Compound; Case; Functional; Bader charge on the Sb atom [e]; Hirshfeld spin moment of Sb [Bohr magnetons]; Total spin moment of the cell [Bohr magnetons]; Shortest Sb-O distance [Å]; Shortest Sb-C distance [Å]; Shortest Sb-N distance [Å]
one Sb atom on free-standing graphene with a divacancy whose 4 rim atoms are replaced by N and O in turn; where it lands; r2SCAN+rVV10; 1.64; 0.00; 0; 2.05; 2.17; 2.26